First-principles data

DFT-r2SCAN gives the GaSb (001)/NbSi2 interface an interface energy of 1.39 J m-2.
r2SCAN+rVV10 gives Pnma Sb2S3(100) on Pnma Sb2Se3(100) an ideal work of separation (W_sep) of 0.43 J m-2, a shortest nearest-neighbour distance across the interface of 3.49 Å and an interface dipole potential step ΔV of 0.12 eV.
r2SCAN+rVV10 predicts that orthorhombic Ta3N5 (110) on a loellingite FeAs2 (010) substrate has an ideal work of separation (W_sep) of 0.89 J m-2, a shortest nearest-neighbour distance across the interface of 1.85 Å and an interface dipole potential step ΔV of -0.85 eV.
r2SCAN+rVV10 gives Pm-3m RuAl(100) on Fm-3m CrN(100) (remark: this method failed a lab check: work of separation) an ideal work of separation (W_sep) of 4.57 J m-2.
r2SCAN+rVV10 predicts that cubic HfRu (100) on a tetragonal WO3 (001) substrate has a shortest nearest-neighbour distance across the interface of 1.97 Å and an interface dipole potential step ΔV of -1.94 eV.
r2SCAN+rVV10 gives 2L-GaSiTe3 an out-of-plane interlayer stiffness of 42.5 GPa/nm, a shear stiffness of 11.3 GPa/nm and a vdW gap between facing atomic planes of 3.527 Å.
r2SCAN with HSE06 band edges predicts that the α-Ga2O3 (11-20)/ScP interface (remark: this method failed its lab check) has a Schottky barrier height for electrons of 0.54 eV and a Schottky barrier height for holes of 4.08 eV.
r2SCAN+rVV10 with HSE06 band edges gives antiperovskite Sr3BiN (100) contacted by hexagonal Tc (10-11) (remark: this method failed a lab check: a barrier's change between two metals on one substrate) a Schottky barrier height for electrons of 0.30 eV.